compound  system  theory  remark  energy of the transition state relative to the neutral dangling bond alone, H2 in the gas and an electron at the conduction edge of GaAs [eV]
an As dangling bond (backed by two Ga and one As) near the interface of Al2O3 on As-terminated GaAs(001)  1.2 Å into the GaAs from interface 1, the upper As-terminated (001) face of GaAs against Al2O3, total charge -1, reaction: As-H + H in a bond of the channel → bare As + H2  HSE06  one path at one site in one model; the bonds that change differ from those named; more than one step, with one saddle converged; not checked against measurements  0.17